DFT results

HgCd2F6 [P42/mnm] by r2SCAN + SOC => r2SCAN gap with the coupling 2.30 eV
BrCl (bromine monochloride) [Cmcm] by r2SCAN+rVV10 => hole mass (along c) 0.69 m_e, hole mass (along a) 4.2 m_e, hole mass (along b) 8.9 m_e
Ba2ZnTeSe5 [Cmc21] by r2SCAN+rVV10 => field gradient Vzz (Zn) 7.30 ×10²¹ V/m², field gradient's asymmetry (Zn) 0.22, quadrupole coupling size (Zn) 21.5 MHz, highest NQR line (Zn) 6.39 MHz, field gradient Vzz (Te) 9.10 ×10²¹ V/m², field gradient's asymmetry (Te) 0.90
Yb3Zn11 [Immm] by r2SCAN (remark: metallic, and in good metals electrons carry most of the heat) => bulk over shear modulus 1.98, longitudinal sound speed 3.80 km/s, transverse sound speed 2.09 km/s, mean sound speed 2.33 km/s, Debye temperature 267 K, minimum lattice thermal conductivity 0.66 W/(m K)